the elementary step NCCHO* + * → HCO* + CN* on Cu(111) was studied in rev-vdW-DF2 (remark: this method missed its lab check), where its activation barrier from the adsorbed reactant equals 0.78 eV and its energy of the transition state relative to the gas-phase reactant equals 0.05 eV.
Interstitial N in beta-Ga2O3 (C2/m) (net spin 1 μB at charge +4 and 0 μB at charge +3) was studied in r2SCAN + one-dimensional multiphonon theory with HSE06 coupling (remark: the same atoms are lower as another defect; one charge would lose its carrier to a band; from an extrapolated curve; other routes probably dominate; such values missed their lab check badly, and real capture can be far faster), where its direct multiphonon capture cross-section at 300 K (electron capture at charge +4) equals 9.2e-18 cm².
An In atom (with a share of the trapped electrons; neighbours O at 2.14, 2.20 and 2.38 Å; nearest metal Zn at 2.75 Å; 3.74 Å from the defect) at an O vacancy holding one H (charge -1; as H on metal; the missing O was bonded to 2 In and 1 Ga; nearest metals Ga at 1.7 Å, In at 1.9 Å, Ga at 3.3 Å, Zn at 3.6 Å and In at 3.7 Å) in amorphous InGaZnO4 of low density (4.75 g/cm³) was studied in LAK ΔSCF on r2SCAN geometries (remark: not checked against measurements; a learned potential made the glass; it may ionize in a larger cell; metals trap two of the electrons, and in HSE06 such forms are almost never as stable as charge +1; without the cell's charged background, about 0.2 eV higher per unit of positive charge), where its core-level In 3d binding-energy shift (relative to its element's mean in the defect-free film) equals -1.24 eV.
Within rev-vdW-DF2//r2SCAN+rVV10, the reaction MoOCl4 → MoOCl3* + Cl* at a full inhibitor layer of acetic acid (bound by AcOH → C2H3O* + O* + ½ H2; 3.9 per nm²) on bare Mo(110) (1.54 nm² cell) (remark: not checked against measurements; from a constrained structure, not a true saddle) is found to have a transition-state energy (relative to the separated reactants) of -1.60 eV.
Within RPBE on r2SCAN geometries, a substitutional Na dopant (Na(W)) in W (Im-3m, #229) (remark: not checked against measurements) is found to have a solution energy (against bulk Na) of 3.75 eV.
Within harmonic transition-state theory on RPBE//rev-vdW-DF2, the surface reaction CHC_ads → CH_ads + C_ads over Rh(111) is found to have a log10 of the forward rate constant in s⁻¹ (200 °C) of 3.6, a log10 of the forward rate constant in s⁻¹ (300 °C) of 5.1, a log10 of the forward rate constant in s⁻¹ (400 °C) of 6.3 and a log10 of the backward rate constant in s⁻¹ (300 °C, per site at unit coverages) of 1.6.
Within r2SCAN, the 13 non-hydroxyl O atoms (those within 4 Å of the defect) at interstitial H (charge -1; as a hydroxyl; nearest metals Zn at 2.2 Å, In at 2.4 Å, In at 2.6 Å, In at 2.7 Å and Ga at 3.0 Å) in In-Ga-Zn oxide (amorphous, 3:1:2 metal atomic ratio) (remark: not checked against measurements; a learned potential made the glass; metals trap two of the electrons, and in HSE06 such forms are almost never as stable as charge +1; without the cell's charged background, about 0.2 eV higher per unit of positive charge) is found to have a mean initial-state O 1s binding-energy shift (relative to the same atoms without the defect) of -0.14 eV.
Diffusion of interstitial F in Si2Ti (Fddd, #70) was studied in RPBE on rescaled r2SCAN geometries (remark: not checked against measurements), where its migration barrier for diffusion in three dimensions (without zero-point energy) equals 0.48 eV and its migration barrier for diffusion in three dimensions (with zero-point energy from r2SCAN) equals 0.48 eV.